First-principles data

r²SCAN run on monoclinic LaCrAl11 (C2/m) finished: modulus of the chromium nuclear quadrupole coupling e²Qq/h = 4.00 MHz, highest Cr NQR frequency = 2.01 MHz
r²SCAN run on tetragonal YHfAu4 (P4/mmm) finished: real permittivity ε′ at 633 nm = 8.5, ε″(633 nm) = 21